{"compound": "Sn2GeS6", "space_group": "No. 164", "system": "at the lattice parameters of Sn2GeSe6", "method": "sX-LDA", "calculated electronic band gap [eV]": 1.00}
{"compound": "SnMnNa2Se4", "space_group": "No. 82", "method": "DD-PBE0", "calculated electronic band gap [eV]": 2.02}
{"compound": "MnRb2CsO4", "space_group": "No. 121", "method": "SCAN0", "calculated electronic band gap [eV]": 5.02}
{"compound": "Mg3TeSe2", "space_group": "No. 71", "system": "biaxially strained by +2% in the (010) plane, cell otherwise fixed", "method": "DFT-HSE06", "calculated electronic band gap [eV]": 1.45}
{"compound": "Mg2C", "space_group": "Fm-3m", "system": "-1% uniaxial strain along [111]", "method": "DFT-HSE06", "calculated electronic band gap [eV]": 1.39}
{"compound": "Hg2Mg3Se5", "space_group": "No. 119", "system": "biaxially strained by +1.5% in the (001) plane", "method": "DD-r2SCANH", "calculated electronic band gap [eV]": 1.62}
{"compound": "Ga3CuSc2", "space_group": "No. 156", "method": "DFT-HSE06", "calculated electronic band gap [eV]": 0.00}
{"compound": "C6H4ClN3", "space_group": "No. 2", "system": "at p = 0.5 GPa", "method": "B3PW91", "calculated electronic band gap [eV]": 4.12}